DFT results

When interstitial B at the Frank partial of vacancy type in Si in Fd-3m (Burgers vector 1/3⟨111⟩, line along ⟨110⟩, fault plane (111), core structure: 5/7 ring, with every atom fourfold, one defect per 15.4 Å of line) is calculated with dielectric-dependent r2SCAN hybrid on r2SCAN geometries (remark: the same calculation in r2SCAN missed its lab check), the segregation energy from the bulk (charge state +1) to the dislocation core (charge state -1), Fermi level at mid-gap, sign chosen so that positive means attraction is 2.37 eV.
We ran r2SCAN meta-GGA on P on Si's site at the Si core of the Lomer edge dislocation in SiC in F-43m (Burgers vector 1/2⟨110⟩, line along ⟨110⟩, glide plane (001), core structure: 5/7 ring, one defect per 12.3 Å of line) (remark: this method missed its lab check in Si; the crystal between the cell's cores is strongly sheared) and found that its dislocation binding energy of the defect with charge +1, positive if attractive is 0.84 eV.